{"formula": "Sr₃LaH₉", "sg": "Pmma, No. 51", "xc": "DD-r2SCANH with spin-orbit coupling", "theoretical Eg [eV]": 2.4}
{"formula": "HgCd4TeSe4", "sg": "I-4", "xc": "r2SCAN+rVV10", "theoretical Eg [eV]": 0.7}
{"formula": "Cs₂LiAlAs₂", "sg": "Ibam, No. 72", "xc": "an optimally tuned hybrid with spin-orbit coupling", "theoretical Eg [eV]": 2.5}
{"formula": "Al₃₅O₃N₃₃", "sg": "P3m1, No. 156", "xc": "r²SCAN", "theoretical Eg [eV]": 3.8}
{"formula": "LiNb₂CO₂", "sg": "P3̄m1, No. 164", "xc": "r²SCAN", "theoretical Eg [eV]": 0.0}
{"formula": "Th₂Te₃F₂", "sg": "R3m, No. 160", "xc": "r²SCAN", "theoretical Eg [eV]": 1.2}
{"formula": "InGeSiAs", "sg": "Cc, No. 9", "xc": "r²SCAN", "theoretical Eg [eV]": 0.8}
{"formula": "CaPb₂MgTe₂O₁₂", "sg": "I4₁md, No. 109", "xc": "HSE", "theoretical Eg [eV]": 1.8}
{"formula": "Ca7CdZn16Sb16", "sg": "C2/m", "xc": "HSEsol", "theoretical Eg [eV]": 0.0}
{"formula": "Pb₁₅GdPS₁₅", "sg": "I4mm, No. 107", "xc": "HSE", "theoretical Eg [eV]": 0.8}
{"formula": "CsKCuPO4", "sg": "P212121", "xc": "HSE", "theoretical Eg [eV]": 4.2}
{"formula": "LaSmAl₂O₆", "sg": "Pmn2₁, No. 31", "xc": "r²SCAN", "remark": "4f levels left out", "theoretical Eg [eV]": 4.4}
{"formula": "Ba₂₃AgW₇TcO₄₈", "sg": "F4̄3m, No. 216", "xc": "HSEsol", "theoretical Eg [eV]": 1.9}
{"formula": "NdTaO4", "sg": "P21/c", "xc": "DD-r2SCANH", "remark": "4f levels left out", "theoretical Eg [eV]": 6.0}
{"formula": "In₇GaAl₈As₁₆", "sg": "P4̄, No. 81", "xc": "HSE", "theoretical Eg [eV]": 1.6}
{"formula": "Ta₂IrAl₃", "sg": "Cmcm, No. 63", "xc": "r²SCAN", "theoretical Eg [eV]": 0.0}
{"formula": "CsNa₂BO₃", "sg": "Pmmn, No. 59", "xc": "GW (G₀W₀@r2SCAN)", "theoretical Eg [eV]": 4.9}
{"formula": "LiGdHg₂₂Cd₈S₃₂", "sg": "P4̄2m, No. 111", "xc": "r2SCAN+rVV10", "theoretical Eg [eV]": 0.5}
{"formula": "CsRbLiGaAs₂", "sg": "Pbcm, No. 57", "xc": "HSE06+D3", "theoretical Eg [eV]": 1.8}
{"formula": "YZrNbO₆", "sg": "Pban, No. 50", "xc": "HSE", "theoretical Eg [eV]": 5.3}
{"formula": "In₄Sn₃O₁₂", "sg": "P1̄, No. 2", "expt.": "In4Sn3O12 (R-3): optical gap 3.5 eV (rough estimate from transmission spectrum, degenerate n-type sputtered film, optical transmission)", "xc": "HSE", "theoretical Eg [eV]": 2.8}
{"formula": "cubic BaCl₂", "sg": "Fm3̄m, No. 225", "xc": "HSE", "theoretical Eg [eV]": 6.9}
{"formula": "Zn₁₆SnSi₁₅N₃₂", "sg": "P1, No. 1", "xc": "r2SCANh", "theoretical Eg [eV]": 4.4}
{"formula": "TlInO₂", "sg": "R3̄m, No. 166", "xc": "HSE", "theoretical Eg [eV]": 1.4}